Calculated properties

compound; symmetry; system; theory; remark; result
amorphous InGaZnO4 of low density (5.53 g/cm³); -; "O atom (bonded to 2 In, 1 Ga and 1 Zn; 3.04 Å from the defect) at an O vacancy holding one H (charge +1; as H on metal; the missing O was bonded to 1 Ga and 2 Zn; nearest metals Ga at 1.7 Å, Zn at 2.0 Å, Ga at 3.0 Å, Zn at 3.1 Å and Ga at 3.7 Å)"; HSE06 on r2SCAN geometries; "such values missed their lab check; a learned potential made the glass; the sign means little, as η is near 1"; ¹⁷O quadrupole coupling C_Q (eQV_zz/h) -3.98 MHz
gas-phase reaction SiH3(OtBu) → SiH2 + tBuOH; -; -; ωB97M-V//PBE0-D3(BJ); not checked against measurements; "one-step activation enthalpy at 298 K 312.4 kJ mol⁻¹; one-step activation free energy at 298 K and 1 bar 312 kJ mol⁻¹; one-step activation free energy at 500 K and 1 bar 312 kJ mol⁻¹; one-step activation free energy at 700 K and 1 bar 311 kJ mol⁻¹"
amorphous multicomponent oxide with In, Ga and Zn cations in a mole ratio of 3:1:1; -; "O atom (neighbours Ga at 1.83 Å (which has 4 O), Zn at 1.86 Å (4 O), In at 2.04 Å (5 O); 3.11 Å from the defect) at an O vacancy (charge 0; the missing O was bonded to 1 In and 3 Zn; nearest metals In at 1.2 Å, Zn at 2.0 Å, Zn at 2.4 Å, Zn at 2.8 Å and Zn at 3.3 Å)"; LAK ΔSCF on r2SCAN geometries; "not checked against measurements; a learned potential made the glass"; O 1s core-level shift (CLS) from the mean O binding energy in the pristine film -0.07 eV
GaN(10-10), with one OH on each top Ga and one H on each top N; -; etch step *Ga + *OH + HCl(g) + H2O(g) → *Ga-Cl + H2O(g) + H2O(g) (HCl turning OH into H2O, with H2O as the proton's relay), 0.99 nm² cell; transition-state theory on r2SCAN+rVV10; "not checked against measurements; the products lie above the transition state"; "log10 of the rate constant of crossing the barrier in s⁻¹ (from an intermediate, 25 °C) 7.5; log10 of the rate constant of crossing the barrier in s⁻¹ (from an intermediate, 250 °C) 10.0; log10 of the rate constant of crossing the barrier in s⁻¹ (from an intermediate, 600 °C) 11.4"
zinc blende Al0.67Sc0.33N with Ge on 18.8% of the cation sites and compensating vacancies on 6.25% of the cation sites; -; stress-free, one quasi-random Al20Sc16Ge9N48 cell; r²SCAN; not checked against measurements; unit-cell parameter a 4.558 Å
CpH adsorbed on Sc/Si-terminated ScSi(010) (axes c < a < b); -; -; r2SCAN+rVV10//rev-vdW-DF2; the same calculation in rev-vdW-DF2 missed its lab check on binding energies; "Gibbs adsorption energy within the harmonic approximation at 200 °C and 10 Pa -0.29 eV; Gibbs adsorption energy within the harmonic approximation at 300 °C and 10 Pa -0.03 eV; Gibbs adsorption energy within the harmonic approximation at 400 °C and 10 Pa 0.23 eV"
adlayer of atomic Mo on Mo/Si-terminated tetragonal MoSi2(110); -; supercell area of 1.25 nm²; rev-vdW-DF2; lies above a mixture of thinner and denser layers in rev-vdW-DF2; "work function of the adsorbate-covered surface at 8.8 per nm² 4.65 eV; adsorbate Bader charge, averaged over the adlayer, at 8.8 adsorbates/nm² 0.03 e; work function of the adsorbate-covered surface at 11.2 per nm² 4.83 eV; adsorbate Bader charge, averaged over the adlayer, at 11.2 adsorbates/nm² 0.03 e; work function of the adsorbate-covered surface at 12.8 per nm² 5.03 eV; adsorbate Bader charge, averaged over the adlayer, at 12.8 adsorbates/nm² 0.03 e"
process CF3NO(g) + e⁻ → CF2NO(g) + F⁺(g) + 2e⁻; -; parent molecule: trifluoronitrosomethane; CCSD(T)//ωB97X-D3(BJ); -; Eth (thermochemical, 0 K) 21.74 eV
Y-doped wurtzite Al0.67Sc0.33N with Y on 8.33% of cation sites; -; (0001)-oriented film at +1% epitaxial strain, biaxial, one Al28Sc16Y4N48 special quasirandom structure, uniform switching through the hexagonal layered (h-BN-type) phase; r²SCAN; not checked against measurements; "switching barrier Eb 177.6 meV per formula unit; E_reversed − E_initial (dopants fixed in place) 3.5 meV per formula unit"
an isolated pair of neutral K and Sr atoms; -; lowest electronic state found, head-on collision, by centre-of-mass energy; scalar-relativistic Hartree-Fock; not checked against measurements; "internuclear separation at closest approach for E = 1 eV 3.178 Å; internuclear separation at closest approach for E = 3 eV 2.466 Å; internuclear separation at closest approach for E = 10 eV 1.900 Å; internuclear separation at closest approach for E = 30 eV 1.502 Å; internuclear separation at closest approach for E = 100 eV 1.114 Å; internuclear separation at closest approach for E = 300 eV 0.822 Å"
gas-phase reaction ReEt(CO)5 → ReEt(CO)4 + CO; -; -; ωB97M-V//PBE0-D3(BJ); not checked against measurements; "bond strength as the dissociation enthalpy at T = 298 K 111.5 kJ mol⁻¹; free energy change ΔG for the reaction at 298 K, 1 bar 71 kJ mol⁻¹; free energy change ΔG for the reaction at 500 K, 1 bar 42 kJ mol⁻¹; free energy change ΔG for the reaction at 700 K, 1 bar 13 kJ mol⁻¹"
wurtzite AlN; P63mc; Sn on Al's site, net spin 1 μB at charge 0 and 0 μB at charge -1; r²SCAN; "one charge is never the lowest (negative U); this method missed its lab check"; "(0/-) defect level above the top of the valence band 3.81 eV; (0/-) defect level below the bottom of the conduction band 1.10 eV"